First-principles data

1. orthorhombic barium scandium oxide Ba₂Sc₂O₅ (space group Pbam): full matrix elements in PBEsol, on HSE06's bands electron mobility from full matrix elements 16 cm²/(V s)
2. monoclinic magnesium mercury selenide Mg₂HgSe₃ (space group Cc): G0W0 from r²SCAN (with r²SCAN's spin-orbit coupling added) computed least direct gap by G0W0 with spin-orbit coupling 2.60 eV, computed excess of the least direct gap over the band gap by G0W0 with spin-orbit coupling 0.00 eV
3. orthorhombic intermetallic Co₂Ni (space group Pnma): DFT-r2SCAN density 9.15 g/cm³, energy above competing phases 23 meV/atom, cohesive energy 4.70 eV/atom, states at Fermi level 0.84 per eV per atom
4. rhombohedral As₂Te₂Se (space group R3̄m): r²SCAN+rVV10 formation energy -0.05 eV per atom